We ran PBEsol on BaSr2CrF8 (P-1) (remark: doubtful) and found that its hole effective mass (harmonic mean over directions) is 7.035 m₀.
When Cu$_2$Ti$_3$Hf (P4mm) is calculated with r²SCAN+SOC, the density of states within about 0.2 eV of the Fermi energy is 0.479 states/eV per atom.
When RhZnLa$_2$O$_6$(010) (P2$_1$/c) (11.3 Å film) is calculated with PBEsol, the magnetization M is 0.10 μB/atom.
We ran SG4 on a mercury dopant on an aluminum site (4-fold site) in Al$_4$NiSc (P2$_1$/m) (1 in 16) and found that its ΔE$_{sub}$ is 0.87 eV.
We ran HSE06 on Te substituting for As (site 5 of 7) in InGa6As7 (Cm) (1 in 21) and found that its theoretical largest energy gap near the Fermi level is 0.689 eV and its theoretical highest occupied to lowest unoccupied eigenvalue gap is 0.000 eV.
When a neutral native cadmium interstitial in CdTlSb (Pnma) (24-atom cell, from the pure elements) is calculated with OFR2 (remark: doubtful: it includes the strain energy of another functional's geometry), the E$_f$ is 1.42 eV.
When lithium at a substitutional site in 3R graphite (C) (1 in 64) is calculated with vdW-DF-C09 (remark: doubtful: the moment doesn't fit the electron count, so bands are partly filled on this k-mesh), the total spin moment per cell is 2.443 Bohr magnetons and the largest single-site spin moment (m$_{max}$) is 0.542 Bohr magnetons.
When GaCrV$_3$Ta$_3$ (R3) is calculated with MACE-MPA-0 (machine-learned potential), the G$_{Hill}$ is 60.65 GPa, the modulus of elasticity (Hill average) is 160.5 GPa, the highest Γ-point phonon frequency of the simulation cell is 162.7 1/cm, the alloy formation enthalpy from the Pm-3 parent compounds V$_6$CrGa and Ta$_6$CrGa is 4.412 meV per atom, the Poisson's ratio (Hill) is 0.323 and the polycrystalline longitudinal sound velocity is 4.551 km s⁻¹.
We ran r²SCAN+D3(BJ) on a free-standing 2D crystal of CuCN$_2$ (Cmcm) (2 layers) and found that its average nearest-neighbor distance is 1.415 Å, its geometric thickness (center to center of the outermost atoms) is 4.602 Å and its average interlayer spacing is 3.107 Å.
When HfLi$_2$K$_2$Se$_4$(010) (C2/m) (6.0 Å film) is calculated with N12-SX, the theoretical lowest direct bandgap is 1.485 eV.
We ran PBEsol on the (100) surface of Hf4RhPd (Cmmm) (6.9 Å film) and found that its theoretical energy band gap is 0.00 eV.
When Al$_8$Sb$_3$P$_5$ (C2) is calculated with HSE06, the D$_{calc}$ is 3.101 g cm⁻³, the average nearest-neighbor distance is 2.425 Å, the length of lattice vector a is 12.82 Å, the b is 9.765 Å, the lattice parameter c is 8.132 Å and the lattice parameter β (conventional cell) is 129.2 deg.
We ran r²SCAN0 on triclinic WCuO$_4$ (P-1) (remark: not the ground state; doubtful) and found that its theoretical largest energy gap near the Fermi level is 4.391 eV. In experiments on it, the band gap is 2.3 eV.
When a neutral Sr vacancy in Sr2Au6AgZn (C2/m) (30-atom cell, from the pure elements) is calculated with PET-OMat-S (machine-learned potential), the E$_f$ is 2.96 eV.
We ran HSE03 on CdO (P6$_3$mc) and found that its theoretical largest energy gap near the Fermi level is 0.830 eV and its theoretical highest occupied to lowest unoccupied eigenvalue gap is 0.830 eV. Measurements on CdO (Fm-3m) find an optical gap of 2.1 eV (mostly optical data, may exceed electronic gap).
When NiSrSi$_2$ (R3m) is calculated with HSE06, the density of states within about 0.4 eV of the Fermi energy is 0.256 states/eV per atom.
We ran r2SCAN on Al$_{16}$Ir$_2$TiHf$_3$ (I4mm) and found that its D$_{calc}$ is 6.361 g cm⁻³, its average nearest-neighbor distance is 2.679 Å, its length of lattice vector a is 5.842 Å, its lattice parameter c is 21.41 Å, its average distance from Hf to its 12 nearest neighbors is 2.891 Å and its average distance from Ti to its 12 nearest neighbors is 2.862 Å.
We ran HSE03 on a gallium dopant on a silicon site in Co$_2$Pt$_2$SiGe (P4mm) (1 in 4) and found that its density of states within about 0.4 eV of the Fermi energy is 0.214 states/eV per atom, its spin polarization P close to the Fermi level is -34.03 %, its total spin moment per cell is 8.832 Bohr magnetons and its largest single-site spin moment (m$_{max}$) is 1.656 Bohr magnetons.
We ran r²SCAN+rVV10 on Zn substituting for Pd in SrPdAgGe2 (I-4m2) (1 in 5) and found that its ΔE$_{sub}$ is 0.53 eV.
When a phosphorus dopant on a carbon site in Mo$_2$SrSi$_2$C (P4/mmm) (1 in 4) is calculated with r2SCAN, the length of lattice vector a is 4.290 Å, the lattice parameter c is 5.601 Å, the ⟨d$_{NN}$⟩ (dopant site, 4-fold coordination) is 2.297 Å and the change in average atomic volume is 3.847 %.
We ran PBEsol on MgCdHgZnS4 (I-4) and found that its polycrystalline longitudinal sound velocity is 4.352 km s⁻¹, its speed of sound (shear waves, polycrystal) is 2.059 km s⁻¹ and its θ$_D$^el is 243.1 K.
We ran rVV10 on a niobium dopant on a tungsten site in W$_2$OF$_8$ (C2/m) (1 in 6) and found that its ΔE$_{sub}$ is -3.05 eV.
We ran HSE06 on VTaB$_4$(11-20) (P6/mmm) (9.1 Å film) and found that its work function is 4.88 eV.
We ran PBEsol on Zn$_3$HgS$_4$(11-20) (P3m1) (5.8 Å film) and found that its surface energy σ is 0.41 J m⁻².
We ran PET-OMat-S (machine-learned potential) on a neutral missing calcium atom in Rh$_2$YCa (P4/mmm) (32-atom cell, from the pure elements) and found that its E$_f$ is 2.94 eV.
When MgSnIn4Se8 (R3m) is calculated with r2SCAN, the density of states within about 0.4 eV of the Fermi energy is 0.192 states/eV per atom.
We ran r2SCAN on Ti$_4$CP$_2$N (P-3m1) and found that its length of lattice vector a is 3.174 Å and its lattice parameter c is 11.34 Å.
When a cerium dopant on a strontium site in Cu$_2$SrO$_3$ (Cmmm) (1 in 6) is calculated with HSE06, the density of states within about 0.4 eV of the Fermi energy is 0.271 states/eV per atom.
We ran HSE06 on the (11-20) surface of HfZr2MoC4 (R3m) (6.5 Å film) and found that its theoretical energy band gap is 0.00 eV.
When a thin film exposing the (100) face of MoCs$_2$OF$_5$ (about 10 Å thick ({110} on the underlying cubic axes), with Br for the outermost F) is calculated with PBEsol, the electron affinity χ is 4.31 eV.
When GaIn$_2$Mg(110) (I-4m2) (8.8 Å film) is calculated with optB88-vdW (remark: doubtful: it includes the strain energy of another functional's geometry), the surface energy σ is 0.53 J m⁻².
We ran r2SCAN on an iodine dopant on a tellurium site (next to 3 Ga) in a sheet of Ga$_4$In$_2$Te$_3$S$_3$ (1 in 9) and found that its theoretical largest energy gap near the Fermi level is 1.673 eV and its theoretical highest occupied to lowest unoccupied eigenvalue gap is 0.000 eV.